1. WMoB (No. 69): DFT (r2SCAN) E_f -0.30 eV/atom
2. YInTe2 (R-3m): DFT (r2SCAN) E_f -1.16 eV/atom